Simulation summary

Cr(PO4)(OH) (P-1) by r²SCAN+U => average net Bader charge per Cr atom 2.18 e, average net Bader charge per H atom 0.64 e, average net Bader charge per P atom 3.89 e, average net Bader charge per O atom -1.34 e
Y4ScMg3 (P4/mmm) by r2SCAN => ρλ product along the least favorable axis 60.2 ×10⁻¹⁶ Ω m²
La2CoAu (Amm2) by r2SCAN => modulus of rigidity (G) 17.6 GPa, elastic modulus 48.2 GPa, Poisson's ratio ν 0.37, D_calc 8.89 g/cc, bulk modulus (K) 59.9 GPa, elastic anisotropy (universal index) 0.46
Sr3LaTa3O12 (R3m) by r2SCAN => dNN(Ta–O) 1.88 Å, dNN(La–O) 2.43 Å, dNN(Sr–O) 2.58 Å
Rh2Pt6Cu (C2/m) by r2SCAN => magnetisation μ0M 0.29 T, DOS spin polarization at EF -6 %
Rh3Te2 (Cmcm) by r2SCAN => imaginary part of the interband dielectric function at 0.5 eV 47, imaginary part of the interband dielectric function at 0.75 eV 41, imaginary part of the interband dielectric function at 1 eV 36, imaginary part of the interband dielectric function at 1.25 eV 27, imaginary part of the interband dielectric function at 1.5 eV 23, imaginary part of the interband dielectric function at 2 eV 19
Mg2MnGa3 (Cmcm) by r2SCAN => ρλ product along the least favorable axis 34.9 ×10⁻¹⁶ Ω m²
TlCoF4 (C2/c) by r²SCAN+U => magnitude of the Co spin magnetic moment with spin-orbit coupling 3.08 Bohr magnetons
KNpCl6 (R-3) by r²SCAN+rVV10 => main component Vzz of the EFG tensor at K -0.31 ×10²¹ V/m², K quadrupolar asymmetry parameter ηQ 0.25, size of the K NMR quadrupolar coupling CQ 0.457 MHz, highest nuclear quadrupole resonance frequency of potassium 0.231 MHz, main component Vzz of the EFG tensor at Cl 6.14 ×10²¹ V/m², Cl quadrupolar asymmetry parameter ηQ 0.54
MgSn5Te6 (C2/m) by r²SCAN+rVV10 => average electron effective mass 0.22 mₑ
AlTeBr (P21/c) by r²SCAN+rVV10 shifted to the HSE06 gap => threshold energy for direct absorption of 1 per micrometer 3.81 eV, computed blueshift of the absorption onset from the bandgap 0.19 eV, threshold energy for direct absorption of 10 per micrometer 4.12 eV, α_dir(589 nm) 0.00 per μm, η_max of an ideal 0.5 μm thick solar cell (direct transitions only) 0.2 %
NaTlAgCl3 (P21/m) by r²SCAN+rVV10 => energy offset between the first and second valence bands 0.08 eV